Simulation summary

crystal; space group; system; method; remark; bulk modulus B [GPa]; measured
SnO; Pnma; -; r2SCAN+rVV10; -; 21; SnO (P4/nmm): bulk modulus = 35 GPa
Sn₃CuPd₂; R3̄c, no. 167; -; SevenNet-l3i5 (machine-learned potential); -; 91; -
Mn₂MoN; R3̄m, no. 166; -; PET-OMat-S (machine-learned potential); not the ground state; 161; -
Ag₂PbSSe₂; Cmc2₁, no. 36; -; PET-OMAD-S (machine-learned potential); -; 49; -
Sr2Zn2SiGe; P-6m2; -; PET-OMat-S (machine-learned potential); -; 45; -
ordered Al₂Te₀.₅Se₂.₅; C2, no. 5; -; MACE-MPA-0 (machine-learned potential); -; 68; -
KNaTa₂O₆; Amm2, no. 38; -; DFT (PBEsol); -; 205; -
MnPdP; P6̄2m, no. 189; -; DFT (r2SCAN); not the ground state; 122; -
Fe₅Pt₄Ni₄; I4/m, no. 87; -; MACE-MPA-0 (machine-learned potential); -; 192; -
MgGa₂S₂Se₂; P1, no. 1; -; LC-ωPBE; -; 44; -
Nb₂VCr; P4/mmm, no. 123; -; MACE-MPA-0 (machine-learned potential); -; 195; -
InNi5; P-62m; -; SevenNet-0 (machine-learned potential); -; 151; -
K2PbTa2O7; I4/mmm; -; SevenNet-0 (machine-learned potential); -; 98; -
SrCdO2; P4/mmm; -; vdW-DF2; -; 90; -
MnRu2PtNi4; P4/mmm; on the lattice of MnCo2PtNi4; DFT (PBEsol); -; 331; -
In₂Ga₅N₇; R3m, no. 160; -; GFN1-xTB (tight binding); -; 92; -
In₂AlAs₃; P3̄m1, no. 164; -; DFT (PBEsol); -; 77; -
Ti₂N₂BrI; Pmm2, no. 25; on the lattice of Hf2N2BrI; PET-OMAD-S+D3(BJ) (machine-learned potential); -; 25; -
MnCu₁₄Al; P4/mmm, no. 123; -; DFT (PBEsol); -; 159; -
Rh₅Co; P3̄m1, no. 164; -; rVV10; -; 231; -
BiGaSO6; P312; -; hybrid DFT (HSE06); -; 173; -
Mg₂AlVO₆; R3, no. 146; -; DFT (PBEsol); -; 172; -
ZrFeS₂; Pmma, no. 51; -; SevenNet-l3i5 (machine-learned potential); not the ground state; 97; -
ordered W₀.₂₅Mo₀.₇₅; Fm3̄m, no. 225; at 5 GPa; DFT (PBEsol); -; 312; -
Co₃Pt₄Cu₅; P3m1, no. 156; -; SevenNet-0 (machine-learned potential); -; 160; -
PuZn₂; Fd3̄m, no. 227; -; DFT (PBEsol); -; 80; -
VNi₂Se₆; C2/m, no. 12; -; rVV10; -; 42; -
Pd₅Au; P4/mmm, no. 123; -; DFT (r2SCAN); -; 180; -
Pd₉CoSn₂; P4/mmm, no. 123; -; SevenNet-0 (machine-learned potential); -; 162; -
TiMo15; Pm-3m; -; PET-OMAD-S (machine-learned potential); -; 248; -
RbNa₂P; R3m, no. 160; -; PET-MAD-S 1.6 (machine-learned potential); -; 15; -
La2MnCuSi4; Amm2; -; MACE-MPA-0 (machine-learned potential); -; 82; -